DFT results

amorphous InGaZnO_x (In/Ga/Zn molar ratio 4/2/3), O atom (bonded to 3 In and 1 Zn at 1.94 to 2.28 Å), defect-free, melt-quenched sample 2 by LAK on r²SCAN geometries (remark: such values missed their lab check; a learned potential made the glass) → quadrupole coupling C_Q of ¹⁷O -1.90 MHz
amorphous InGaZnO_x (In/Ga/Zn molar ratio 1/1/4), O atom (bonded to 1 In, 1 Ga and 2 Zn; 3.17 Å from the defect) at an O vacancy holding one H (charge -1; as H on metal; the missing O was bonded to 1 In and 2 Zn; nearest metals Zn at 1.9 Å, Zn at 1.9 Å, In at 2.5 Å, Zn at 3.0 Å and Ga at 3.1 Å) by HSE06 on r²SCAN geometries (remark: such values missed their lab check; a learned potential made the glass; metals trap two of the electrons, and in HSE06 such forms are almost never as stable as charge +1; includes a lasting rearrangement of the glass) → quadrupole coupling C_Q of ¹⁷O -2.22 MHz
amorphous InGaZnO_x (In/Ga/Zn molar ratio 1/2/1), O atom (bonded to 1 In and 2 Ga; to 1 In and 3 Ga without the defect; 3.90 Å from the defect) at an O vacancy (charge +2; the missing O was bonded to 1 In and 2 Ga; nearest metals In at 1.8 Å, Ga at 1.9 Å, Ga at 2.2 Å, Ga at 3.5 Å and Zn at 3.7 Å) by HSE06 on r²SCAN geometries (remark: such values missed their lab check; a learned potential made the glass; includes a lasting rearrangement of the glass) → quadrupole coupling C_Q of ¹⁷O 5.84 MHz
amorphous indium-zinc oxide (5:1 In:Zn), O atom (bonded to 3 In; 3.54 Å from the defect) at interstitial H (charge -1; as H on metal; nearest metals In at 2.0 Å, In at 2.0 Å, In at 2.7 Å, In at 3.1 Å and In at 3.2 Å) by r2SCAN (remark: such values missed their lab check; a learned potential made the glass; usually not the lowest form at this charge; includes a lasting rearrangement of the glass) → quadrupole coupling C_Q of ¹⁷O 5.21 MHz, field-gradient asymmetry η 0.24
amorphous InGaZnO4, O atom (bonded to 1 In, 1 Ga and 2 Zn; 3.55 Å from the defect) at an O vacancy (charge +2; the missing O was bonded to 1 In and 3 Zn; nearest metals Zn at 2.2 Å, In at 2.2 Å, Zn at 2.4 Å, Zn at 2.5 Å and Zn at 3.3 Å) by r2SCAN (remark: such values missed their lab check; a learned potential made the glass) → quadrupole coupling C_Q of ¹⁷O 1.97 MHz, field-gradient asymmetry η 0.72
amorphous indium-gallium oxide (1:1 In:Ga), O atom (bonded to 2 In and 1 Ga; 3.13 Å from the defect) at an O vacancy holding one H (charge +1; as H on metal; the missing O was bonded to 3 In and 1 Ga; nearest metals Ga at 1.9 Å, In at 2.2 Å, In at 2.5 Å, In at 2.8 Å and In at 3.2 Å) by r2SCAN (remark: such values missed their lab check; a learned potential made the glass) → quadrupole coupling C_Q of ¹⁷O 5.81 MHz, field-gradient asymmetry η 0.56
amorphous InGaZnO_x (In/Ga/Zn molar ratio 2/1/1), O atom (bonded to 1 Ga and 3 Zn at 1.84 to 2.49 Å), defect-free, melt-quenched sample 3 by r²SCAN with semicore states (remark: such values missed their lab check; a learned potential made the glass) → quadrupole coupling C_Q of ¹⁷O 4.34 MHz
amorphous gallium-zinc oxide (1:5 Ga:Zn), O atom (bonded to 1 Ga and 2 Zn; to 4 Zn without the defect; 2.33 Å from the defect) at an O vacancy holding two H (charge +2; as one H on metal and a hydroxyl; the missing O was bonded to 2 Ga and 1 Zn; nearest metals Ga at 1.4 Å, Zn at 1.9 Å, Ga at 2.3 Å, Zn at 3.6 Å and Zn at 3.6 Å) by r2SCAN (remark: such values missed their lab check; a learned potential made the glass; includes a lasting rearrangement of the glass; the sign means little, as η is near 1) → quadrupole coupling C_Q of ¹⁷O 5.02 MHz, field-gradient asymmetry η 0.91
amorphous InGaZnO_x (In/Ga/Zn molar ratio 5/1/6), O atom (neighbours Zn at 1.93 Å (which has 3 O), Zn at 2.03 Å (4 O), In at 2.06 Å (4 O), Zn at 2.15 Å (4 O); 2.59 Å from the defect) at interstitial H (charge -1; as H on metal; nearest metals Zn at 1.7 Å, Zn at 1.7 Å, Zn at 1.8 Å, In at 2.9 Å and Zn at 3.3 Å) by LAK on r²SCAN geometries (remark: such values missed their lab check; a learned potential made the glass; usually not the lowest form at this charge; includes a lasting rearrangement of the glass) → quadrupole coupling C_Q of ¹⁷O -2.04 MHz, field-gradient asymmetry η 0.75
amorphous InGaZnO_x (In/Ga/Zn molar ratio 3/2/1), O atom (bonded to 2 In and 2 Ga at 1.86 to 2.45 Å), defect-free, melt-quenched sample 1 by LAK on r²SCAN geometries (remark: such values missed their lab check; a learned potential made the glass) → quadrupole coupling C_Q of ¹⁷O -2.65 MHz
amorphous InGaZnO_x (In/Ga/Zn molar ratio 1/3/2), O atom (bonded to 3 Ga at 1.83 to 2.07 Å), defect-free, melt-quenched sample 1 by r2SCAN (remark: such values missed their lab check; a learned potential made the glass) → quadrupole coupling C_Q of ¹⁷O 5.38 MHz, field-gradient asymmetry η 0.71
amorphous In-Ga-Zn oxide (In:Ga:Zn = 5:1:3), O atom (bonded to 2 In and 1 Ga; 2.92 Å from the defect) at an O vacancy holding two H (charge 0; as two H on metals; the missing O was bonded to 3 In and 1 Zn; nearest metals In at 1.9 Å, In at 2.5 Å, In at 2.5 Å, Zn at 2.6 Å and In at 3.6 Å) by LAK on r²SCAN geometries (remark: such values missed their lab check; a learned potential made the glass) → quadrupole coupling C_Q of ¹⁷O 4.23 MHz
amorphous InGaZnO_x (In/Ga/Zn molar ratio 1/1/2), O atom (bonded to 1 In, 1 Ga and 2 Zn; 3.83 Å from the defect) at interstitial H (charge +1; as a hydroxyl; nearest metals Ga at 2.3 Å, Zn at 2.4 Å, Ga at 2.7 Å, Zn at 2.9 Å and Ga at 3.6 Å) by HSE06 on r²SCAN geometries (remark: such values missed their lab check; a learned potential made the glass; the sign means little, as η is near 1) → quadrupole coupling C_Q of ¹⁷O -1.89 MHz
In2O3 (amorphous), O atom (bonded to 4 In at 2.14 to 2.28 Å) (the higher in coupling of 2 such), defect-free, melt-quenched sample 3 by LAK on r²SCAN geometries (remark: such values missed their lab check; a learned potential made the glass; the sign means little, as η is near 1) → quadrupole coupling C_Q of ¹⁷O 1.78 MHz
Ga2O3 (amorphous), O atom (bonded to 3 Ga; 3.34 Å from the defect) at an O vacancy (charge 0; the missing O was bonded to 3 Ga; nearest metals Ga at 1.3 Å, Ga at 1.7 Å, Ga at 2.4 Å, Ga at 3.3 Å and Ga at 3.7 Å) by LAK on r²SCAN geometries (remark: such values missed their lab check; a learned potential made the glass) → quadrupole coupling C_Q of ¹⁷O 5.21 MHz
amorphous gallium-zinc oxide (1:1 Ga:Zn), O atom (bonded to 1 Ga and 3 Zn; 2.81 Å from the defect) at an O vacancy holding one H (charge -1; as H on metal; the missing O was bonded to 2 Ga and 2 Zn; nearest metals Ga at 1.3 Å, Zn at 1.8 Å, Zn at 2.1 Å, Zn at 3.2 Å and Zn at 3.4 Å) by HSE06 on r²SCAN geometries (remark: such values missed their lab check; a learned potential made the glass; metals trap two of the electrons, and in HSE06 such forms are almost never as stable as charge +1) → quadrupole coupling C_Q of ¹⁷O 2.66 MHz
amorphous In-Ga-Zn oxide (In:Ga:Zn = 4:1:1), O atom (bonded to 3 In and 1 Zn at 2.10 to 2.34 Å), defect-free, quenched sample 4 by HSE06 on r²SCAN geometries (remark: such values missed their lab check; a learned potential made the glass) → quadrupole coupling C_Q of ¹⁷O -4.51 MHz
amorphous In-Ga-Zn oxide (In:Ga:Zn = 3:1:1), O atom (bonded to 3 In; 2.85 Å from the defect) at interstitial H (charge -1; as a hydroxyl; nearest metals In at 2.7 Å, In at 2.7 Å, In at 3.0 Å, In at 3.3 Å and In at 3.5 Å) by LAK on r²SCAN geometries (remark: such values missed their lab check; a learned potential made the glass; it may ionize in a larger cell; metals trap two of the electrons, and in HSE06 such forms are almost never as stable as charge +1) → quadrupole coupling C_Q of ¹⁷O 5.01 MHz
amorphous indium-gallium oxide (1:2 In:Ga), O atom (bonded to 2 In and 1 Ga at 1.94 to 2.13 Å), defect-free, melt-quenched sample 1 by r²SCAN with semicore states (remark: such values missed their lab check; a learned potential made the glass) → quadrupole coupling C_Q of ¹⁷O 5.14 MHz
amorphous indium-zinc oxide (1:3 In:Zn), O atom (bonded to 1 In and 3 Zn; 3.75 Å from the defect) at interstitial H (charge +1; as a hydroxyl; nearest metals Zn at 2.3 Å, In at 2.7 Å, Zn at 2.7 Å, Zn at 2.8 Å and In at 2.8 Å) by HSE06 on r²SCAN geometries (remark: such values missed their lab check; a learned potential made the glass) → quadrupole coupling C_Q of ¹⁷O 2.07 MHz
amorphous indium-gallium oxide (3:1 In:Ga), O atom (bonded to 4 In at 2.10 to 2.32 Å), defect-free, melt-quenched sample 2 by LAK on r²SCAN geometries (remark: such values missed their lab check; a learned potential made the glass) → quadrupole coupling C_Q of ¹⁷O 3.46 MHz
amorphous In-Ga oxide (In:Ga = 1:5), O atom (bonded to 3 Ga; 2.65 Å from the defect) at an O vacancy (charge 0; the missing O was bonded to 3 Ga; nearest metals Ga at 1.5 Å, Ga at 1.8 Å, Ga at 2.1 Å, Ga at 3.2 Å and Ga at 3.5 Å) by HSE06 on r²SCAN geometries (remark: such values missed their lab check; a learned potential made the glass) → quadrupole coupling C_Q of ¹⁷O 6.87 MHz
amorphous In-Ga-Zn oxide (In:Ga:Zn = 1:3:6), O atom (bonded to 2 In, 1 Ga and 1 Zn; 3.51 Å from the defect) at an O vacancy (charge +2; the missing O was bonded to 1 Ga and 3 Zn; nearest metals Zn at 2.1 Å, Zn at 2.4 Å, Ga at 2.5 Å, Ga at 2.9 Å and Zn at 3.2 Å) by LAK on r²SCAN geometries (remark: such values missed their lab check; a learned potential made the glass; the structure isn't a minimum in HSE06; includes a lasting rearrangement of the glass) → quadrupole coupling C_Q of ¹⁷O -1.91 MHz
amorphous InGaZnO_x (In/Ga/Zn molar ratio 2/1/2), O atom (neighbours Ga at 1.80 Å (which has 4 O), Zn at 2.04 Å (5 O), In at 2.07 Å (6 O); 2.8 Å from the defect) at interstitial H (charge -1; as H on metal; nearest metals Zn at 1.7 Å, In at 1.8 Å, In at 2.4 Å, In at 3.1 Å and Zn at 3.6 Å) by LAK on r²SCAN geometries (remark: such values missed their lab check; a learned potential made the glass; usually not the lowest form at this charge) → quadrupole coupling C_Q of ¹⁷O -3.88 MHz, field-gradient asymmetry η 0.62
amorphous gallium-zinc oxide (5:1 Ga:Zn), O atom (bonded to 3 Ga at 1.81 to 2.02 Å), defect-free, melt-quenched sample 1 by HSE06 on r²SCAN geometries (remark: such values missed their lab check; a learned potential made the glass) → quadrupole coupling C_Q of ¹⁷O 5.70 MHz
amorphous InGaZnO_x (In/Ga/Zn molar ratio 2/2/1), O atom (bonded to 2 In, 1 Ga and 1 Zn at 1.89 to 2.30 Å), defect-free, melt-quenched sample 5 by r2SCAN (remark: such values missed their lab check; a learned potential made the glass; the sign means little, as η is near 1) → quadrupole coupling C_Q of ¹⁷O 2.35 MHz, field-gradient asymmetry η 0.91
amorphous In-Ga-Zn oxide (In:Ga:Zn = 10:1:1), O atom (bonded to 4 In; 2.90 Å from the defect) at interstitial H (charge -1; as a hydroxyl; nearest metals Zn at 2.5 Å, In at 2.6 Å, In at 2.7 Å, In at 3.4 Å and In at 3.6 Å) by r2SCAN (remark: such values missed their lab check; a learned potential made the glass; it may ionize in a larger cell; metals trap two of the electrons, and in HSE06 such forms are almost never as stable as charge +1; includes a lasting rearrangement of the glass) → quadrupole coupling C_Q of ¹⁷O 1.60 MHz, field-gradient asymmetry η 0.13
amorphous Ga-Zn oxide (Ga:Zn = 1:2), O atom (neighbours Ga at 1.95 Å (which has 4 O), Zn at 1.99 Å (4 O), Zn at 2.14 Å (4 O), Zn at 2.15 Å (3 O); 2.77 Å from the defect) at an O vacancy holding one H (charge -1; as H on metal; the missing O was bonded to 2 Ga and 2 Zn; nearest metals Ga at 1.8 Å, Zn at 2.6 Å, Zn at 2.8 Å, Zn at 3.3 Å and Zn at 3.4 Å) by LAK on r²SCAN geometries (remark: such values missed their lab check; a learned potential made the glass; metals trap two of the electrons, and in HSE06 such forms are almost never as stable as charge +1; includes a lasting rearrangement of the glass) → quadrupole coupling C_Q of ¹⁷O -2.74 MHz, field-gradient asymmetry η 0.83
amorphous InGaZnO_x (In/Ga/Zn molar ratio 3/1/2), O atom (bonded to 3 In and 1 Zn; 3.92 Å from the defect) at interstitial H (charge +1; as a hydroxyl; nearest metals Zn at 2.4 Å, In at 2.5 Å, In at 2.7 Å, Ga at 3.0 Å and In at 3.0 Å) by LAK on r²SCAN geometries (remark: such values missed their lab check; a learned potential made the glass) → quadrupole coupling C_Q of ¹⁷O -2.40 MHz